{"compound": "Ba₂IrBiN", "space_group": "P4/mmm", "system": "point defect Pt_{Ir}, site fraction 1/6", "method": "DFT-r2SCAN", "cell length a [Å]": 6.163, "c [Å]": 3.736, "⟨d⟩ from the doped site to its 2 NNs [Å]": 1.919, "relative variation of the volume per atom [%]": 0.160}
{"compound": "tetragonal SiS₂", "space_group": "I4̄2d", "system": "point defect Fe_{Si}, 25% Fe doping", "method": "DFT-HSE06", "cell length a [Å]": 5.703, "c [Å]": 8.494, "⟨d⟩ from the doped site to its 4 NNs [Å]": 2.215}
{"compound": "ordered MgPbS₁.₅Se₀.₅", "space_group": "Pm", "method": "DFT-r2SCAN", "cell length a [Å]": 6.876, "length of lattice vector b [Å]": 3.969, "c [Å]": 7.060}
{"compound": "Pt₂Al", "space_group": "Pnma", "method": "DFT-r2SCAN", "cell length a [Å]": 5.418, "length of lattice vector b [Å]": 4.070, "c [Å]": 7.941, "mass density [g/cm3]": 15.82, "average nearest-neighbor distance [Å]": 2.549, "average distance from Pt to its 13 nearest neighbors [Å]": 2.804}
{"compound": "BaIrP", "space_group": "P2₁3", "system": "point defect B_{P}, site fraction 1/8", "method": "DFT-r2SCAN", "cell length a [Å]": 6.465, "⟨d⟩ from the doped site to its 3 NNs [Å]": 2.139, "relative variation of the volume per atom [%]": -1.654}
{"compound": "ordered Zr₀.₅Ti₀.₅SnS₄", "space_group": "P2/m", "system": "point defect As_{S} (next to 2 Sn and 1 Zr), site fraction 1/16", "method": "r2SCAN+D3(BJ)", "cell length a [Å]": 6.335, "length of lattice vector b [Å]": 3.599, "c [Å]": 11.72, "⟨d⟩ from the doped site to its 3 NNs [Å]": 2.757, "relative variation of the volume per atom [%]": 0.362}
{"compound": "La₂IrPd", "space_group": "P4/mmm", "system": "point defect Co_{Ir}, site fraction 1/8", "method": "DFT-r2SCAN", "cell length a [Å]": 3.604, "c [Å]": 7.322, "⟨d⟩ from the doped site to its 8 NNs [Å]": 3.072, "relative variation of the volume per atom [%]": -0.415}
{"compound": "TiPtAl₅", "space_group": "P4/mmm", "method": "DFT-r2SCAN", "cell length a [Å]": 4.160, "c [Å]": 6.604}
{"compound": "La₆CN₂O₃", "space_group": "C2/m", "method": "DFT-r2SCAN", "cell length a [Å]": 16.20, "length of lattice vector b [Å]": 3.735, "c [Å]": 7.431}
{"compound": "ilmenite-type CdSnO₃", "system": "point defect Al_{Cd}, site fraction 1/8", "method": "DFT-r2SCAN", "cell length a [Å]": 5.471, "c [Å]": 14.73, "⟨d⟩ from the doped site to its 6 NNs [Å]": 2.054, "relative variation of the volume per atom [%]": -2.089}
{"compound": "Ca5Ir3O12", "space_group": "P-62m", "system": "Co substituting for Ir, 1 in 6", "method": "DFT-r2SCAN", "cell length a [Å]": 9.369, "c [Å]": 3.211, "⟨d⟩ from the doped site to its 6 NNs [Å]": 2.032, "relative variation of the volume per atom [%]": -0.029}
{"compound": "SbAsS₃", "space_group": "Pnma", "system": "point defect Se_{S} (2-fold site), site fraction 1/24", "method": "r2SCAN+D3(BJ)", "cell length a [Å]": 11.34, "length of lattice vector b [Å]": 3.738, "c [Å]": 11.33, "⟨d⟩ from the doped site to its 2 NNs [Å]": 2.636, "relative variation of the volume per atom [%]": 1.940}
{"compound": "LaAu₅", "space_group": "P6/mmm", "method": "DFT-r2SCAN", "cell length a [Å]": 5.581, "c [Å]": 4.692}
{"compound": "Sn4S5Te3", "space_group": "P3m1", "system": "Sb substituting for S (site 4 of 5), 1 in 15", "method": "r2SCAN+D3(BJ)", "cell length a [Å]": 3.856, "c [Å]": 24.52, "⟨d⟩ from the doped site to its 3 NNs [Å]": 2.892, "relative variation of the volume per atom [%]": 0.300}
{"compound": "HfTaS₃Se", "system": "freestanding sheet", "method": "DFT-r2SCAN", "cell length a [Å]": 3.527, "length of lattice vector b [Å]": 6.145, "height difference Δz between the highest and lowest atoms [Å]": 3.105}
{"compound": "Cu₁₁In₉", "space_group": "P2/m", "system": "point defect Cd_{In} (site 1 of 5), site fraction 1/18", "method": "DFT-r2SCAN", "cell length a [Å]": 7.339, "length of lattice vector b [Å]": 4.340, "c [Å]": 10.41, "⟨d⟩ from the doped site to its 12 NNs [Å]": 2.903, "relative variation of the volume per atom [%]": -0.289}
{"compound": "CdZn2Se3", "space_group": "Cc", "system": "P substituting for Se (site 3 of 3), 1 in 18", "method": "DFT-r2SCAN", "cell length a [Å]": 7.122, "length of lattice vector b [Å]": 12.32, "c [Å]": 7.089, "⟨d⟩ from the doped site to its 4 NNs [Å]": 2.398, "relative variation of the volume per atom [%]": -0.692}
{"compound": "Ba2TiRuO6", "space_group": "P4/mmm", "system": "P substituting for O (next to 2 Ru), 1 in 18", "method": "DFT-r2SCAN", "cell length a [Å]": 4.047, "c [Å]": 8.089, "⟨d⟩ from the doped site to its 2 NNs [Å]": 2.059, "relative variation of the volume per atom [%]": 4.116}
{"compound": "Sc₄AgZn", "space_group": "P4/mmm", "method": "DFT-r2SCAN", "cell length a [Å]": 3.292, "c [Å]": 11.84, "mass density [g/cm3]": 4.569, "average nearest-neighbor distance [Å]": 2.915, "minimum interatomic distance [Å]": 2.873}
{"compound": "ordered Mg₀.₂₅Hg₀.₅Zn₀.₂₅Te", "space_group": "P3m1", "system": "point defect Au_{Zn}, site fraction 1/4", "method": "DFT-r2SCAN", "cell length a [Å]": 4.525, "c [Å]": 15.02, "⟨d⟩ from the doped site to its 4 NNs [Å]": 2.746, "relative variation of the volume per atom [%]": -0.062}
{"compound": "LiSc₂NbN₄", "space_group": "Fmm2", "system": "point defect P_{N} (next to 1 Li, 1 Nb and 4 Sc), site fraction 1/16", "method": "DFT-r2SCAN", "cell length a [Å]": 6.363, "length of lattice vector b [Å]": 9.040, "c [Å]": 6.382, "⟨d⟩ from the doped site to its 6 NNs [Å]": 2.407, "relative variation of the volume per atom [%]": 4.986}
{"compound": "Hf₂TiTaN", "space_group": "P4/mmm", "system": "point defect Nb_{Hf}, site fraction 1/12", "method": "DFT-r2SCAN", "cell length a [Å]": 4.470, "c [Å]": 4.092, "⟨d⟩ from the doped site to its 2 NNs [Å]": 2.233, "relative variation of the volume per atom [%]": -0.648}
{"compound": "SrGaSiH", "space_group": "P3m1", "system": "point defect Al_{Ga}, site fraction 1/9", "method": "DFT-r2SCAN", "cell length a [Å]": 4.172, "c [Å]": 4.987, "relative variation of the volume per atom [%]": 0.213}
{"compound": "VMo2S4", "space_group": "P-1", "system": "W substituting for Mo, 1 in 8", "method": "DFT-PBEsol", "cell length a [Å]": 3.154, "length of lattice vector b [Å]": 5.948, "c [Å]": 6.504, "⟨d⟩ from the doped site to its 6 NNs [Å]": 2.454, "relative variation of the volume per atom [%]": 0.456}
{"compound": "ordered Sn₀.₁₂₅Ge₀.₂₅Si₀.₆₂₅", "space_group": "Pmm2", "system": "point defect C_{Ge} (site 2 of 2), site fraction 1/8", "method": "DFT-r2SCAN", "cell length a [Å]": 3.921, "length of lattice vector b [Å]": 3.936, "c [Å]": 11.14, "⟨d⟩ from the doped site to its 4 NNs [Å]": 2.035, "relative variation of the volume per atom [%]": -3.986}
{"compound": "WC-type NbN", "space_group": "P6̄m2", "system": "point defect Cd_{Nb}, site fraction 1/18", "method": "DFT-r2SCAN", "cell length a [Å]": 2.969, "c [Å]": 2.872, "⟨d⟩ from the doped site to its 6 NNs [Å]": 2.376, "relative variation of the volume per atom [%]": 0.902}
{"compound": "Mg₆Rh₂Pt", "space_group": "P3̄m1", "system": "point defect Zn_{Pt}, site fraction 1/4", "method": "DFT-r2SCAN", "cell length a [Å]": 4.525, "c [Å]": 8.497, "⟨d⟩ from the doped site to its 8 NNs [Å]": 2.738, "relative variation of the volume per atom [%]": 0.525}
{"compound": "Ag₂HgSnSe₂Te₂", "space_group": "C2", "system": "point defect Cu_{Ag}, site fraction 1/8", "method": "DFT-r2SCAN", "cell length a [Å]": 13.90, "length of lattice vector b [Å]": 6.244, "c [Å]": 6.235, "⟨d⟩ from the doped site to its 4 NNs [Å]": 2.507, "relative variation of the volume per atom [%]": -1.581}
{"compound": "Ag2CdSiS2Se2", "space_group": "C2", "system": "Zn substituting for Ag, 1 in 8", "method": "DFT-r2SCAN", "cell length a [Å]": 12.73, "length of lattice vector b [Å]": 5.784, "c [Å]": 5.784, "⟨d⟩ from the doped site to its 4 NNs [Å]": 2.430, "relative variation of the volume per atom [%]": -0.004}
{"compound": "ordered In₀.₇₅Al₀.₂₅As", "space_group": "Pm", "system": "point defect Zn_{Al} (site 1 of 2), site fraction 1/4", "method": "DFT-r2SCAN", "cell length a [Å]": 8.523, "length of lattice vector b [Å]": 4.243, "c [Å]": 11.91, "⟨d⟩ from the doped site to its 4 NNs [Å]": 2.488, "relative variation of the volume per atom [%]": -0.214}
{"compound": "SnGe₁₁", "space_group": "P4̄m2", "system": "point defect P_{Ge} (site 1 of 6), site fraction 1/44", "method": "DFT-r2SCAN", "cell length a [Å]": 4.080, "c [Å]": 17.18, "⟨d⟩ from the doped site to its 4 NNs [Å]": 2.440, "relative variation of the volume per atom [%]": 0.169}
{"compound": "Ca₂PtNi₃", "space_group": "R3̄m", "system": "point defect Sr_{Ca}, site fraction 1/8", "method": "DFT-r2SCAN", "cell length a [Å]": 5.100, "c [Å]": 12.87, "⟨d⟩ from the doped site to its 16 NNs [Å]": 3.087, "relative variation of the volume per atom [%]": 1.234}